At the RPBE//rev-vdW-DF2 level, the step in which adsorbed Rh(CH<sub>2</sub>CHCH<sub>2</sub>)<sub>2</sub> and adsorbed O react to give adsorbed Rh(CH<sub>2</sub>CHCH<sub>2</sub>)(CH<sub>2</sub>CHCH) and adsorbed OH on Rh(211) (remark: this method puts whole depositions too far uphill) shows a reaction energy at infinite separation of the adsorbed species of -0.24 eV. According to RPBE//rev-vdW-DF2, H<sub>2</sub>O* → OH* + H* on Ir(211) (remark: not checked against measurements) has a reaction energy at infinite separation of the adsorbed species of -0.65 eV. According to rev-vdW-DF2//r2SCAN+rVV10, the reaction Hf(NMe2)4 → Hf(NMe2)4* (between the inhibitors; Hf(NMe2)4 = tetrakis(dimethylamido)hafnium) at a full inhibitor layer of 1,2,4-triazole (bound by triazole → C2H3N3*; 3.8 per nm²), less one molecule per cell, on bare Ru(0001) surface (1.57 nm² cell) (remark: not checked against measurements; the inhibitors move aside, over an unknown barrier) has a final-state energy with products adsorbed, relative to reactants at infinite separation of -1.35 eV. According to r2SCAN+rVV10//rev-vdW-DF2, HF(a) + O(a) → OH(a) + F(a) on Mo(321) (remark: not checked against measurements) has a reaction energy at infinite separation of the adsorbed species of -1.51 eV. According to ωB97M-V//r2SCAN+rVV10, the reaction O-Zr(C5H5)(NMe2)2* → O-ZrH(C5H5)(NMe2)* + MeN=CH2 (β-hydride elimination; following O-H* + ZrCp(NMe2)3 → O-Zr(C5H5)(NMe2)2* + HNMe2; the grafted Zr is bonded to one O of the surface) on SiO<sub>2</sub>(101) surface (α-cristobalite) bearing 4.9 OH/nm² as single silanols (1.63 nm² cell) (remark: not checked against measurements) has an energy change of reaction, final state = separated products of 2.30 eV, a reaction energy to the separated products at the best site found of 2.24 eV, a reaction energy to the adsorbed products, before desorption of 1.65 eV and a product desorption energy of 0.65 eV. At the rev-vdW-DF2//r2SCAN+rVV10 level, the reaction H* + H* → H2(g) (recombinative desorption; both atoms leave one Si atom) with both atoms from the first of two neighbouring top atoms that aren't dimerised (SiH-H and SiH-H) on H-terminated Si(001)-(2×1) under −1.5% in-plane strain (2.29 nm² cell) (remark: not checked against measurements) shows an energy change of reaction, final state = separated products of 1.46 eV, a reaction energy to the adsorbed products, before desorption of 1.41 eV and a product desorption energy of 0.05 eV. At the r2SCAN+rVV10//rev-vdW-DF2 level, the reaction C2H6* → 2 CH3* on Si-terminated C54-TiSi2(111) (remark: not checked against measurements) shows a reaction energy at infinite separation of the adsorbed species of -0.06 eV. According to r2SCAN+rVV10//rev-vdW-DF2, the reaction Mo((CH3)3CNH)((CH3)3CN)(NH2)* → Mo((CH3)3CN)(NH2)* + (CH3)3CNH* on Mo/N-terminated β-Mo2N(001) (remark: this method puts whole depositions too far uphill; the program warned about an electronic state) has a reaction energy at infinite separation of the adsorbed species of -0.08 eV. At the r2SCAN+rVV10//rev-vdW-DF2 level, the reaction WCp2* + O* → W(cyclo[CCHCHCHCH])(Cp)* + OH* on W(110) (remark: this method puts whole depositions too far uphill) shows a reaction energy at infinite separation of the adsorbed species of 0.61 eV.